Computed values

| formula | space group | case | theory | result |
|---|---|---|---|---|
| BaAgZn6 | P4/mmm, #123 | - | GGA-PBEsol | second-order elastic constant C11 97.96 GPa; second-order elastic constant C12 22.61 GPa; second-order elastic constant C13 51.08 GPa; second-order elastic constant C33 78.65 GPa; second-order elastic constant C44 -14.79 GPa |
| AsSeCl | P3m1, #156 | - | PET-OMat-S+D3(BJ) (machine-learned potential) | second-order elastic constant C44 7.56 GPa; Voigt-Reuss-Hill Poisson ratio ν_VRH 0.253 |
| Mo2Si | I4/mcm, #140 | - | r2SCAN+SOC | V/N 14.4 A^3/atom |
| TaHfVN3 | P-6, #174 | - | PBEsol+DMFT | largest long-lived d-shell local moment in the paramagnetic state 0.182 Bohr magnetons; highest instantaneous on-site magnetic moment of the d electrons 1.715 Bohr magnetons; mass enhancement factor 1.185 |
| W2TaMo3 | P2/m, #10 | - | HSE | density of states N(E) averaged over approximately EF ± 0.2 eV 0.296 states/eV per atom |
| BeZn3Te4 | P-43m, #215 | ε_biax = +1.5% in the (111) plane | PBEsol+D3(BJ) | low-frequency dielectric constant 10.6 |
| AgPt | P4/nmm, #129 | - | HSE | V/N 16.2 A^3/atom |
| BaSWO6 | P3, #143 | - | GGA-PBEsol | second-order elastic constant C13 36.84 GPa; second-order elastic constant C33 51.30 GPa; second-order elastic constant C44 23.51 GPa; Voigt-Reuss-Hill Poisson ratio ν_VRH 0.393; polycrystalline P-wave velocity 3.384 km/s; transverse elastic wave velocity in the polycrystal 1.422 km/s |
| Ba6MgZnO8 | R32, #155 | - | EV93 | theoretical bandgap 2.62 eV |
| Sr2MgSe3 | Immm, #71 | - | TASK | photon energy at which the absorption coefficient reaches 10 μm⁻¹ 4.668 eV; reflectance at 589 nm 12.81 %; real part of the complex refractive index at 589 nm 2.115; imaginary part of the refractive index at 589 nm 0.000; real part of the complex refractive index at 193 nm 2.431; imaginary part of the refractive index at 193 nm 1.034 |
| Sr2Ca2Bi2S | I4/mmm, #139 | uniaxial [001] strain of -1.5% | GGA-PBEsol | softest optical mode frequency at q = 0 (negative if unstable) 46.72 cm^-1 |
| LiGaSSe | I2_12_12_1, #24 | - | SevenNet-0 (machine-learned potential) | softest optical mode frequency at q = 0 (negative if unstable) 81.20 cm^-1 |